Computed values

With DFT-HSE06, we obtain for Y3Hf2ZrP6 (C2/m) a computed band gap of 0.00 eV. Calculations on ZrNiP (P63/mmc, No. 194) with DFT (LDA) yield a computed band gap of 0.00 eV. With HSE12s, we obtain for LaHS2 (P21/m, No. 11) a computed band gap of 3.37 eV. Calculations on La2PtSe (P4/mmm, No. 123) with DFT (LDA) yield a computed band gap of 0.00 eV.